Calculated properties

Task: estimate the DFT-PBEsol result for Na2ScInI6 (R3) (remark: without LO-TO splitting).
Answer: highest optical phonon frequency at Γ 198 cm⁻¹

Task: estimate the DFT (LDA) result for V2Cr3 (I4/mmm).
Answer: V/N 11.4 Å3/atom

Q: What does DFT-PBEsol give for HfNi5 (Cmmm)?
A: The minimum optical phonon frequency ω_min at the Γ point (imaginary modes negative) is 129.7 cm⁻¹.

Q: What does SevenNet-0 (machine-learned potential) give for NiCuSn4 (P4/mmm) (applied [110]–[001] shear of +3.6%)?
A: The minimum optical phonon frequency ω_min at the Γ point (imaginary modes negative) is 38.22 cm⁻¹.

Q: What does DFT (LDA) give for CaPtGeSi2 (I4mm)?
A: The formation energy per atom is -0.69 eV/atom.

Task: estimate the MS0 result for Sc2SSe2 (Immm) ((001) plane strained biaxially by -1.5%).
Answer: V/N 23.3 Å3/atom

Q: What does HISS give for ZnMoO4 (P21/c)?
A: The calculated bandgap energy is 6.51 eV.
When ZnMoO4 (wolframite, P2/c) is measured, the band gap is 3.22 eV.

Task: estimate the PET-OMAD-S (machine-learned potential) result for V4GeSiN2 (P-6m2).
Answer: minimum optical phonon frequency ω_min at the Γ point (imaginary modes negative) 104.6 cm⁻¹